First-principles data

| compound | space group | case | method | remark | result |
|---|---|---|---|---|---|
| CsLiCu₂Br₄ | No. 23 | - | DFT (PBEsol) | - | polycrystalline transverse sound velocity 1.009 km s⁻¹; Debye temperature from elastic constants 107.3 K |
| MgHg₂Hf₃Ti₃Ag₃ | No. 35 | - | MACE-MPA-0 (machine-learned potential) | - | formation energy per atom -0.1 eV atom⁻¹ |
| Sc₂Mn₂CSi₂(100) surface | No. 139 | 9.4 Å film | DFT (r2SCAN) | doubtful | WF 3.9 eV |
| FePd₃(11-20) surface | No. 166 | 6.8 Å film | hybrid DFT (HSE06) | doubtful: the cells may be in different spin or electronic states, so their differences needn't come from the stated change | electronic density of states near the Fermi level (within about 0.2 eV) 0.355 states/eV per atom; spin polarisation near the Fermi level -36.07 %; maximum local spin moment 3.473 μB |